B2 nickel monoaluminide(1 1 0) surface, 4.1 Å film by r²SCAN => theoretical electronic band gap 0.00 eV; vs observed: bulk NiAl (CsCl structure, Pm-3m): band gap 0 eV (metallic, no gap)
Al₄GaSb₅ in R3m by HSEsol => theoretical electronic band gap 1.32 eV; vs observed: Al0.8Ga0.2Sb (alloy, F-43m): band gap 1.49 eV (300 K, cast ingot, p-type 8.6e17 to 2.8e18 cm-3, optical)
lanthanum yttriate in R32 by HSE06@PBE => theoretical electronic band gap 5.56 eV
CdNa₂Cl₄ in Pbam by HSE06@PBE => theoretical electronic band gap 5.10 eV
titanium monosulphide, slab cut parallel to the (101̄0) plane, about 8 Å thick, with Se for the outermost S by r²SCAN => theoretical electronic band gap 0.00 eV
antifluorite Li2S in Fm-3m, (111) surface, 13.1 Å film by HSE06@PBE => theoretical electronic band gap 4.40 eV
GaAlN₂(112̄0) surface in P3m1, 4.8 Å film by HSE06@PBE => theoretical electronic band gap 2.72 eV
zincblende SnGe(1 1 0) surface, 6.5 Å film, hydrogen-capped by HSE => theoretical electronic band gap 1.67 eV
AlInAsSb in R3m by r²SCAN => theoretical electronic band gap 0.00 eV
In₃P₂As(112̄0) surface in P3m1, 8.5 Å film by DFT-LDA => theoretical electronic band gap 0.97 eV
Ga2Al3As5, (100) film, about 8 Å thick ({110} on the underlying cubic axes) by vdW-DF => theoretical electronic band gap 1.35 eV
wurtzite ZnO in P63mc by GGA-PBE => theoretical electronic band gap 0.74 eV; vs observed: band gap 3.37 eV (wurtzite, bulk)
zinc telluride(1 1 0) surface in F4̄3m, 6.4 Å film by GGA-PBE => theoretical electronic band gap 1.67 eV; vs observed: bulk ZnTe (cubic, F-43m): band gap 2.28 eV (300 K, direct)
rocksalt sodium bromide in Fm3̄m by GGA-PBEsol => theoretical electronic band gap 4.08 eV; vs observed: band gap 7.5 eV (NaCl structure)
Be₂CaGe₂(1 0 0) surface in P4/nmm, 3.9 Å film by WC => theoretical electronic band gap 0.00 eV
CsRbF2 in R-3m, (11-20) surface, 4.2 Å film by GGA-PBE => theoretical electronic band gap 4.43 eV
cubic cadmium(II) telluride by vdW-DF => theoretical electronic band gap 0.85 eV; vs observed: band gap 1.56 eV (zincblende, 300 K)
YScTa2O8 in P2 by GGA-PBE => theoretical electronic band gap 4.16 eV
c-elemental silicon by HSE06@PBE => theoretical electronic band gap 1.13 eV; vs observed: band gap 1.12 eV (diamond structure)
tetragonal rutile vanadium(IV) oxide(0 0 1) surface, 7.0 Å film by PBEsol+U (remark: doubtful: the gap is so narrow that the bands may be crossed or inverted) => theoretical electronic band gap 0.11 eV; vs observed: bulk VO2 (monoclinic M): band gap 0.7 eV (approximate, insulating low-temperature phase)
LaSi₂TaO₈(1 0 0) surface in I4̄m2, 10.3 Å film by GGA-PBE => theoretical electronic band gap 3.03 eV
CoCuLaGe₂(1 0 0) surface in I4̄m2, 8.3 Å film by GGA-PBEsol => theoretical electronic band gap 0.00 eV
gamma-CuTi(1 0 0) surface in P4/nmm, 4.7 Å film by RPBE => theoretical electronic band gap 0.00 eV
AlSc₂YN₄(0 1 0) surface in C2/m, 8.0 Å film by HSE => theoretical electronic band gap 1.80 eV
In₂Sr₄PN in Amm2 by GGA-PBE => theoretical electronic band gap 0.00 eV
TaSTe in R3m by PBE+D3(BJ) => theoretical electronic band gap 0.00 eV
MoW₂ in P3̄m1 by GGA-PBE => theoretical electronic band gap 0.00 eV
NaAlO2 in Pna21 by HSE06@PBE => theoretical electronic band gap 5.42 eV
nickel subsulphide, slab cut parallel to the (101̄1) plane, about 8 Å thick by r²SCAN => theoretical electronic band gap 0.00 eV
ZnCdF₄ in Cmmm by PBE0@PBE => theoretical electronic band gap 6.15 eV
SiS2-type beryllium dibromide by r2SCAN+D3(BJ) => theoretical electronic band gap 5.95 eV
MgHf2O5 in Cmcm, (001) surface, 15.5 Å film by DFT-LDA => theoretical electronic band gap 3.84 eV